When orthorhombic YTeCl [Pmmn] is calculated with derived from a calculation of effective masses (r2SCAN on HSE06+D3's structure, without spin-orbit coupling), the avg. in-plane mh* from r2SCAN is 0.32 m_0.
When orthorhombic MoTeSe [Pnnm] is calculated with derived from a calculation of effective masses (r2SCAN on HSE06+D3's structure, without spin-orbit coupling), the avg. in-plane mh* from r2SCAN is 1.00 m_0.
When BiSCl [Pmmn] is calculated with derived from a calculation of effective masses (r2SCAN on HSE06+D3's structure, without spin-orbit coupling), the avg. in-plane mh* from r2SCAN is 0.79 m_0.
We ran derived from a calculation of effective masses (r2SCAN on HSE06+D3's structure, without spin-orbit coupling) on orthorhombic YSBr [Pmmn] and found that its avg. in-plane mh* from r2SCAN is 0.40 m_0.
We ran r²SCAN on orthorhombic ordered In0.5Ga0.5Br [Pmma] and found that its avg. in-plane mh* from r2SCAN is 0.25 m_0.
When rhombohedral Si2H [R-3m] is calculated with derived from a calculation of effective masses (r2SCAN on HSE06+D3's structure, without spin-orbit coupling), the avg. in-plane mh* from r2SCAN is 0.42 m_0.
We ran derived from a calculation of effective masses (r2SCAN on HSE06+D3's structure, without spin-orbit coupling) on orthorhombic SnSe [Pnma] and found that its avg. in-plane mh* from r2SCAN is 0.12 m_0.
We ran derived from a calculation of effective masses (r2SCAN on HSE06+D3's structure, without spin-orbit coupling) on trigonal AlHS [P3m1] and found that its avg. in-plane mh* from r2SCAN is 3.36 m_0.